First-principles data

Within WC, Cu$_3$Ge in P6$_3$/mmc is found to have a volume of 12.4 Å³ per atom.
Within GGA-PBEsol, SrFeCoSi$_2$ in I$\bar{4}$m2 (+1.5% isotropic strain within the (001) plane) is found to have a volume of 16.3 Å³ per atom.
HfTaGe in P4/nmm was studied in r²SCAN, where its volume equals 18.2 Å³ per atom.
Within N12, Li$_2$AlRhO$_4$ in P2/m is found to have a volume of 8.6 Å³ per atom.
Within PBEsol+D3(BJ), CdAlSbSe in R3m (-3% isotropic strain within the (0001) plane) is found to have a volume of 26.5 Å³ per atom.
Within LDA, In$_4$GaAsBi$_4$ in Imm2 is found to have a volume of 33.5 Å³ per atom.
Sc$_2$TiNbGe$_2$ in P$\bar{4}$m2 was studied in HSE, where its volume equals 18.7 Å³ per atom.
MgCdZn$_4$Se$_4$STe in P1 was studied in r²SCAN, where its volume equals 24.7 Å³ per atom.